DFT results

A neutral vacant Ni site (site 2 of 3) in VNi5 (Cmmm, No. 65) (36-atom cell, Ni-rich) was studied in HSE06 (remark: doubtful: it includes the strain energy of another functional's geometry), where its E_f equals 1.50 eV. Within r²SCAN, a neutral vacant Ge site (site 3 of 3) in ordered Sn0.5Ge0.5 (P-1, No. 2) (24-atom cell, Ge-rich) is found to have an E_f of 1.87 eV. Within r²SCAN, a neutral Cu-on-Hf antisite defect in HfCuAl5 (P4/mmm, No. 123) (28-atom cell, from the pure elements) is found to have an E_f of 1.46 eV. Neutral interstitial H in RhCo2Pt (P4/mmm, No. 123) (32-atom cell, from the pure elements) was studied in r²SCAN, where its E_f equals 0.39 eV. A neutral Zn vacancy in SrZn4Si3 (P4/mmm) (32-atom cell, from the pure elements) was studied in PBEsol, where its E_f equals 0.67 eV. A neutral Se vacancy in TaNb4Se2S2 (C2/m) (27-atom cell, from the pure elements) was studied in PBEsol, where its E_f equals 3.46 eV. Within PBEsol, a neutral B interstitial in Zr3InC (Pm-3m) (40-atom cell, from the pure elements) is found to have an E_f of 0.35 eV. Neutral interstitial C in Fe3ZnAl4 (P4/mmm, No. 123) (32-atom cell, from the pure elements) was studied in PBEsol, where its E_f equals 1.22 eV. Within SevenNet-0 (machine-learned potential), a neutral Cu vacancy in MgCuIn4 (I4/mcm) (24-atom cell, from the pure elements) is found to have an E_f of 0.23 eV. Within LDA, a neutral vacant Cu site in SrScCuTe3 (Cmcm, No. 63) (36-atom cell, from the pure elements) (remark: doubtful: it includes the strain energy of another functional's geometry) is found to have an E_f of 0.39 eV. Within GAM, a neutral Sr vacancy in Sr2Au4AgSn3 (P-4m2) (30-atom cell, from the pure elements) (remark: doubtful: it includes the strain energy of another functional's geometry) is found to have an E_f of 1.43 eV. Within vdW-DF-cx, neutral interstitial N in Hf3N2O3 (Cmc21, No. 36) (32-atom cell, from the pure elements) (remark: doubtful: it includes the strain energy of another functional's geometry) is found to have an E_f of 1.06 eV.